Simulation summary

crystal, space group, method, result
SrFe4Sn6, Fmm2, DFT-r2SCAN, Fe 3d PDOS per atom integrated over occupied states 6.8; Fe 3d-band center vs. E_F (occupied states) -2.76 eV; Sn 5s PDOS per atom integrated over occupied states 1.6; Sn 5s-band center vs. E_F (occupied states) -7.41 eV; Sn 5p PDOS per atom integrated over occupied states 2.8; Sn 5p-band center vs. E_F (occupied states) -3.14 eV
ZnP2S6, C2/c, DFT-r2SCAN, Zn 3d PDOS per atom integrated over occupied states 10; VBM-referenced center of mass of the occupied Zn 3d partial DOS -6.37 eV; P 3p PDOS per atom integrated over occupied states 2.8; S 3p PDOS per atom integrated over occupied states 4.6; VBM-referenced center of mass of the occupied S 3p partial DOS -2.64 eV